amorphous In-Ga mixed oxide with a molar In-to-Ga ratio of 3:1, In atom (neighbours O at 2.12, 2.19, 2.21, 2.22 and 2.41 Å; H at 1.85 Å; nearest metal In at 3.03 Å; 1.85 Å from the defect) at an O vacancy holding one H (charge -1; as H on metal; the missing O was bonded to 3 In and 1 Ga; nearest metals In at 2.1 Å, In at 2.2 Å, Ga at 2.5 Å, In at 2.7 Å and In at 3.6 Å) by LAK on r2SCAN geometries (remark: such values missed their lab check, which had only other elements; a learned potential made the glass; it may ionize in a larger cell; metals trap two of the electrons, and in HSE06 such forms are almost never as stable as charge +1) -> quadrupole coupling C_Q of ¹¹⁵In -76 MHz, field-gradient asymmetry η 0.51
SiH3CH3* → SiH2CH3* + H* over Ni-terminated δ-Ni2Si(100) (axes b < a < c) in the presence of 5.7 Cl per nm², 1.05 nm² cell by harmonic transition-state theory on RPBE//rev-vdW-DF2 (remark: the layer rearranges into a higher form than its reference, and a lower one may exist; the saddle is mainly another motion than the bond's breaking) -> log10 of the backward rate constant in s⁻¹ (300 °C, per site at unit coverages) 8.2
h-boron nitride, defect pair of a Mg atom occupying a B lattice site and an interstitial H atom, at the measured lattice, charge -1, spin 1/2, about Cs symmetry, nucleus: N with 3 B at 1.44 to 1.49 Å, 4.17 Å from the atom with the most spin, mean of 2 alike by r2SCAN on HSE06 geometries (remark: this charge is never the stable one; in a test radical the isotropic part was over 25% off the all-electron value) -> isotropic ¹⁴N hyperfine coupling a 0.79 MHz, axial ¹⁴N hyperfine coupling b (A∥ = a + 2b) 0.16 MHz
reaction SiH2Cl2* → SiH2Cl* + Cl* on Si-terminated IrSi(011) (axes b < a < c) precovered with 2.5 CH2CHCH2 per nm², 1.57 nm² cell by rev-vdW-DF2 (remark: DFT didn't follow the whole path) -> Si-Cl distance in the transition state (breaking bond) 2.12 Å, magnitude of the transition state's imaginary frequency (rigid slab) 77 cm-1, net Bader charge on the adsorbate in the transition state -0.07 e, zero-point correction to the forward barrier -0.02 eV